## Ag1 Pd1 Pt6 in Amm2, no. 38
DFT (r2SCAN) results
cell volume per atom: 15.5 Å3/atom

## Br3 Na9 O2 in P-3m1, no. 164
r²SCAN shifted to the HSE06 gap results
static index of refraction (electronic only): 2.21
clamped-ion dielectric permittivity ε(∞): 4.88
589 nm refractive index: 1.55
long-wavelength birefringence: 0.042
birefringence at 589 nm: 0.842
direct absorption edge (α = 1 μm⁻¹): 1.53 eV